{"formula": "Br3 O1 Pu2", "sg": "C2/m", "xc": "r2SCAN+rVV10 shifted to the HSE06 gap", "refractive index at 589 nm (along b)": 1.27, "refractive index at 589 nm (at 57° from a)": 1.87, "refractive index at 589 nm (at 29° from c)": 2.30}
{"formula": "Cs2 S4 U1", "sg": "I4/mmm", "xc": "r2SCAN+rVV10 shifted to the HSE06 gap", "refractive index at 589 nm (across c)": 1.51, "refractive index at 589 nm (along c)": 3.02}
{"formula": "Ac2 Rb3 Se6 Tb1", "sg": "C2/m", "xc": "r2SCAN+rVV10 shifted to the HSE06 gap", "refractive index at 589 nm (perpendicular to the ab plane)": 2.22, "refractive index at 589 nm (along b)": 2.35, "refractive index at 589 nm (along a)": 2.35}
{"formula": "Pb2 S4 U1", "sg": "Pbam", "xc": "r2SCAN+rVV10 shifted to the HSE06 gap", "refractive index at 589 nm (along a)": 3.15, "refractive index at 589 nm (along b)": 2.91, "refractive index at 589 nm (along c)": 3.16}
{"formula": "Ba1 N4 Sr2 W1", "sg": "Pmn2₁", "xc": "r2SCAN shifted to the HSE06 gap", "refractive index at 589 nm (along a)": 2.35, "refractive index at 589 nm (along b)": 2.35, "refractive index at 589 nm (along c)": 2.31}
{"formula": "Cu2 La1 O2 Te2 Y1", "sg": "P4mm", "xc": "r2SCAN shifted to the HSE06 gap", "refractive index at 589 nm (across c)": 3.03, "refractive index at 589 nm (along c)": 2.93}
{"formula": "Sc3C2Br", "sg": "P63/mmc", "xc": "r2SCAN shifted to the HSE06 gap", "refractive index at 589 nm (across c)": 3.16, "refractive index at 589 nm (along c)": 3.81}
{"formula": "Li1 O8 Sm1 W2", "sg": "P-1", "xc": "r2SCAN shifted to the HSE06 gap", "refractive index at 589 nm (at 43° from a)": 2.06, "refractive index at 589 nm (at 27° from c)": 2.10, "refractive index at 589 nm (at 47° from b)": 2.15}
{"formula": "Bi2 Ca1 O4", "sg": "C2/m", "xc": "r2SCAN shifted to the HSE06 gap", "refractive index at 589 nm (perpendicular to the bc plane)": 2.13, "refractive index at 589 nm (along c)": 2.27, "refractive index at 589 nm (along b)": 2.29}
{"formula": "Ge1 K2 S1 Se2", "sg": "C2/m", "xc": "r2SCAN+rVV10 shifted to the HSE06 gap", "refractive index at 589 nm (along b)": 2.01, "refractive index at 589 nm (at 62° from c)": 2.15, "refractive index at 589 nm (at 26° from a)": 2.23}
{"formula": "In2ZrBr2Cl4", "sg": "C2/m", "xc": "r2SCAN+rVV10 shifted to the HSE06 gap", "refractive index at 589 nm (along b)": 2.24, "refractive index at 589 nm (at 49° from a)": 2.24, "refractive index at 589 nm (at 14° from c)": 2.26}
{"formula": "C8 F8", "sg": "I4₁/a", "xc": "r2SCAN+rVV10 shifted to the HSE06 gap", "refractive index at 589 nm (across c)": 1.59, "refractive index at 589 nm (along c)": 1.77}